hexagonal GaN, K-on-Ga substitution (KGa), charge -1, spin 1/2, about Cs symmetry, nucleus: Ga with 4 N at 1.94 to 1.95 Å, 3.27 Å from the atom with the most spin
functional: r2SCAN on HSE06 geometries
quadrupole coupling eQVzz/h of ⁶⁹Ga: 3.54 MHz
net spin on the atom (in its Voronoi cell): -0.002 electrons

TaN (space group No. 187), solute Ir atoms, rich limits set by the pure elements or spontaneous vacancies, ignoring other compounds
functional: RPBE on r2SCAN geometries
remark: the same calculation in r2SCAN missed its lab check; may not be converged with the cell's size; this route is in doubt
equilibrium activation energy of diffusion by Ta vacancies, from its most stable site (Ta-rich): 5.11 eV
equilibrium activation energy of diffusion by Ta vacancies, from its most stable site (N-rich): 3.22 eV

amorphous HfO2 with a surface fluorine density of 6.7 nm⁻², C atom (bonded to 3 H and C) of intact adsorbed EtSH, coverage 0.84 per nm²
functional: r2SCAN ΔSCF on r2SCAN+rVV10 geometries
remark: its lab check passed, but had no case like this; one small patch, and a learned potential made the glass; the surface is metastable, as it has a lower form
core-level C 1s binding energy (from the vacuum level of the adsorbate-free surface, calibrated to one measured line): 290.62 eV

IrSi (space group No. 62), Ar at a vacancy trap on the Ir sublattice
functional: r2SCAN+rVV10 on rescaled r2SCAN geometries
remark: not checked against measurements; the small cell strains the interstitial, raising its energy
log10 of the vacancies per host atom needed to trap half of the Ar (100 °C): -31.6
log10 of the vacancies per host atom needed to trap half of the Ar (400 °C): -17.6
log10 of the vacancies per host atom needed to trap half of the Ar (800 °C): -11.1

diamond (C), Zr substitutional (ZrC), net spin 0 μB at charge 0 and 1 μB at charge -1
functional: DD-r2SCAN + one-dimensional multiphonon theory with HSE06 coupling
remark: such values missed their lab check badly, and real capture can be far faster
direct multiphonon capture cross-section at 300 K (electron capture at charge 0): 6.5e-15 cm²

bare Ru(0001) surface, band of the antisymmetric Pt-C stretch of CH3 bonded to Pt (2 modes per cell) at the reacting site after the step Pt(MeCp)Me3 → C9H15Pt* + H* (Pt(MeCp)Me3 dissociates at a C-H bond of the ring's methyl), 1.0 nm² cell
functional: r2SCAN+rVV10
remark: such values missed their lab check in r2SCAN+rVV10; the product may have lower forms
harmonic wavenumber (intensity-weighted mean): 564 cm-1
harmonic wavenumber with D in place of H: 518 cm-1

the aqueous cleavage of the Si-N bond of Si(OH)3-NHSiF3 (a cluster model of silicon nitride) by water (helped by H3PO4), 3 further explicit waters, etchant at 1 mol/L, an alternative to the lowest path found, associative path
functional: LC-ωPBE-D3(BJ)/SMD//B3LYP-D4
remark: this method missed its lab check; ωB97M-V's Si-N barriers are far below those from measured etch rates
Gibbs energy barrier at 25 °C (largest rise from the reactants or any minimum reached first): 75.4 kJ/mol

4H-SiC (space group No. 186), Mg–O complex (Mg_Si–O_i), in its lowest form at each charge
functional: hybrid DFT (HSE06)
remark: not checked against measurements
change in formation energy at a hydrostatic volume change of -1.5% (charge -1, Fermi level at the valence band top): 366 meV
change in formation energy at a hydrostatic volume change of +1.5% (charge -1, Fermi level at the valence band top): -359 meV
change in formation energy at -2% biaxial strain in the (001) plane (charge -1, Fermi level at the valence band top): 584 meV
change in formation energy at +2% biaxial strain in the (001) plane (charge -1, Fermi level at the valence band top): -810 meV
change in formation energy at -1% strain under uniaxial stress along [100] in the most favourable orientation (charge -1, Fermi level at the valence band top): 32 meV
change in formation energy at +1% strain under uniaxial stress along [100] in the most favourable orientation (charge -1, Fermi level at the valence band top): -196 meV

amorphous Al2O3 on amorphous InGaZnO4, O atom (bonded to 1 Zn at 1.94 Å, 1 Ga at 1.99 Å and 1 In at 2.10 Å; 2.8 Å from the defect's centre; 6.6 Å into the amorphous InGaZnO4 from the other interface) at an O vacancy with added 2 H (charge +4; 6.3 Å into the amorphous InGaZnO4 from the interface) in a stack
functional: HSE06 ΔSCF
remark: atoms' shifts narrowly missed their lab check; one small model of the interface; includes a wider rearrangement of the stack; an unsure alignment; the passivant doesn't stay bonded at the defect
core-level O 1s binding-energy shift (relative to the same atom without the defect): 1.16 eV

diffusive transport of fluorine in the bulk of iridium
functional: DFT (PBEsol)
remark: the same calculation in r2SCAN missed its lab check
energy of the substitutional F above the most stable state of F there: 0.00 eV
energy of the pair of substitutional F and a vacancy on Ir sites above the most stable state of F there: 0.64 eV
energy of the interstitial F above the most stable state of F there: 2.54 eV

cyclo[CCCHCHCHCH] adsorbed on the mixed Si/Ti termination of C54-TiSi2(131), axes labelled a < b < c
functional: RPBE//rev-vdW-DF2
remark: the same calculation in rev-vdW-DF2 missed its lab check
formation energy (against CH4(g) and H2(g)): 7.70 eV

diamond cubic Si (space group No. 227), Se–Cl complex (Se_Si–Cl_i), charge 0, spin 1/2, about Cs symmetry, nucleus: Si with 1 Cl at 2.06 Å and 3 Si at 2.32 to 2.33 Å, 4.76 Å from the atom with the most spin
functional: PBEsol on HSE06 geometries
remark: probably depends on the cell's size; sensitive to the k-mesh
net spin on the atom (in its Voronoi cell): 0.017 electrons

Ru35W65 in the amorphous state, melt-quenched
functional: DFT (PBEsol)
remark: one sample is partly crystalline; a learned potential made the glass
density of states at the Fermi level: 0.80 states/(eV atom)

the reaction (Cp)* → CHCHCHCHCH* on Al/Ru-terminated RuAl(110)
functional: rev-vdW-DF2
remark: not checked against measurements
reaction energy (each species adsorbed separately): 0.26 eV

gas-phase dissociation Pt(OH)(hfac)⁻ → Pt(OH)⁻ + hfac, hfac: hexafluoroacetylacetonato
functional: ωB97M-V//ωB97X-D3(BJ)
remark: not checked against measurements
dissociation energy at 0 K: 4.43 eV

amorphous gallium-zinc oxide (1:2 Ga:Zn), O atom (bonded to 2 Ga and 1 Zn; 2.97 Å from the defect) at interstitial H (charge -1; as a hydroxyl; nearest metals Zn at 2.5 Å, Ga at 2.5 Å, Zn at 2.6 Å, Ga at 2.7 Å and Zn at 2.8 Å)
functional: DFT (r2SCAN)
remark: such values missed their lab check; a learned potential made the glass; it may ionize in a larger cell; metals trap two of the electrons, and in HSE06 such forms are almost never as stable as charge +1
quadrupole coupling C_Q of ¹⁷O: 5.80 MHz
field-gradient asymmetry η: 0.48